Calculated properties

compound, symmetry, theory, onset of direct absorption at 1 per μm [eV], calculated onset above band gap [eV], onset of direct absorption at 10 per μm [eV], direct absorption at 589 nm [per μm], efficiency of an ideal solar cell 0.5 μm thick by direct absorption [%]
manganese tungstate, C2/c, r2SCAN+U shifted to the HSE06 gap, 3.36, 0.07, 3.83, 0.00, 1.8
CaHI, P4/nmm, r2SCAN+rVV10 shifted to the HSE06 gap, 4.98, 0.85, 5.13, 0.00, 0.0